Calculated properties

r2SCANh run on ZnBe2N2 in #139 finished: E_form = -0.80 eV atom⁻¹
HSE06 run on Ca2CdAs2 in Cmc21 finished: E_form = -1.04 eV atom⁻¹
r²SCAN run on Mo4O9F3 in #146 finished: average volume per atom = 13.9 Å^3/atom
r²SCAN run on ScHfRuIr in #216 finished: density = 12.82 g/cm^3, ΔE vs. competing phases = -1 meV per atom, cohesive energy (E_coh) = 6.95 eV atom⁻¹, density of states at the Fermi energy = 0.20 per eV per atom
r2SCAN+rVV10 run on Ba6O5 in #123 finished: calculated E_g = 0.00 eV
r2SCAN, with independent particles run on Pd7Au2O10 in #80, gap: HSE06, wavelength: 193, period: 100, width: 30, height: 150 finished: real part of the film's complex refractive index at 193 nm = 1.95, extinction coefficient k of the film at 193 nm = 1.56
r²SCAN run on MgTiVN3 in #186 finished: average volume per atom = 9.2 Å^3/atom
r²SCAN run on α-stannous tungstate, (010) surface finished: ionization potential = 5.27 eV
r2SCAN+rVV10 run on ordered Cd0.5Zn0.5S in #33, (120) surface finished: ionization potential = 6.19 eV
r²SCAN run on WMn2P12 in C2/c finished: rigidity modulus = 134 GPa, E = 312 GPa
r2SCAN+rVV10 run on ordered W0.75Mo0.25 in #223, (110) surface finished: surface energy per unit area = 4.07 J m⁻²
r2SCAN+U run on Cs12Cu5V6O24 in C2/m (remark: the magnetic order is undecided) finished: maximum magnetic moment on an individual atom = 0.71 Bohr magnetons, magnetization = 0.01 T, min(E_non-FM) − E_FM = 0.0 meV per magnetic atom
r2SCAN's bands fitted to HSE06's (with spin-orbit coupling) run on CuSeCl5 in #5, temperature: 300, bands: hse06, carriers: electrons, doping: 19 finished: HSE06+SOC band gap of the bands used = 1.18 eV
r2SCAN+U run on UWO6 in #148 finished: calculated E_g = 2.06 eV
r2SCANh run on aluminum perrhenate in #15 finished: total magnetic moment per atom = 0.00 μ_B/atom
r²SCAN run on Bi2GaO5 in #15 finished: incompressibility = 87 GPa
r²SCAN run on Mg2MnTi3O8 in #160 finished: incompressibility = 172 GPa
r2SCANh run on MgW2O7 in #11 finished: average volume per atom = 13.8 Å^3/atom
r2SCAN+U run on Cr2SnO6 in #136 finished: density = 5.69 g/cm^3, ΔE vs. competing phases = 73 meV per atom, density of states at the Fermi energy = 0.10 per eV per atom
r²SCAN run on ordered Cd0.5Zn0.5AsP in #20 finished: rigidity modulus = 30 GPa, E = 77 GPa
HSE06 run on Sr2EuMgSi2O8 in #14 finished: calculated E_g = 3.06 eV
r²SCAN run on Fe2CoRh in #51, (112) surface finished: E_vac − E_F = 4.83 eV
r²SCAN run on zinc germanium nitride in #115 finished: incompressibility = 191 GPa
r²SCAN run on Mg3InAsSe3 in #160 finished: E_form = -1.17 eV atom⁻¹